[DFT-r2SCAN] Nb3WMn8 (P3m1), neutral Mn-on-Nb antisite (next to 12 Mn, 3 Nb and 1 W), 36-atom cell (remark: doubtful): N(E) within ~0.4 eV of EF = 1.001 states/eV per atom, spin polarisation near the Fermi level = -1.41 %, net spin magnetisation per cell = 19.42 μB, largest on-site spin moment = 3.481 μB
[DFT-r2SCAN] KNaSrCaBr6 (R3): elastic constant C44 = 10.21 GPa, max. Γ phonon freq. (computed cell) = 190.0 1/cm, energy relative to the composition-weighted average of KNaSr2Br6 and KNaCa2Br6 in their R3 forms = 2.787 meV per atom, Hill-averaged Poisson ratio = 0.336, longitudinal acoustic velocity (polycrystalline average) = 3.135 km/s, vt (polycrystal) = 1.557 km/s
[DFT-HSE06] In4Ga3Sb7 (I-4m2), Al substituting for Ga (site 2 of 2), 1 in 6: calculated largest gap near EF = 0.431 eV, calculated electronic gap between occupied and empty levels = 0.431 eV
[MACE-MPA-0 (machine-learned potential)] InFe2Co9N3 (P-3m1): incompressibility = 203 GPa
[DFT-r2SCAN] Ti2Al (P-62m): calculated band gap = 0.0 eV
[HISS] Mg3ZnO4 (P4/nmm), (100) surface, 4.5 Å film: E_vac − E_CBM = 2.8 eV
[DFT-HSE06] Au2Cu8Si (C2/m), (100)-oriented surface, slab thickness = 12.7 Å: calculated band gap = 0.0 eV
[DFT-PBEsol] Co2NiAl (P4/mmm), Cd(Al) defect, substituted fraction x = 1/8: substitutional energy = 2.4 eV